We ran RPBE//r2SCAN+rVV10 on the reaction O-H* + InMe3 → O-InMe2* + CH4 (first ligand exchange) on dried amorphous SiO2, with strained, exposed Si and 1.4 free OH per nm² (1.45 nm² cell) (remark: r2SCAN+rVV10 missed its lab check on barriers; may bind too strongly, as part of the slab is held; one patch of a glass that a learned potential made) and found that its E(TS) − E(adsorbed reactants) is 0.66 eV and its maximum rise in energy from any state to a later one on the full reaction and desorption profile is 0.71 eV.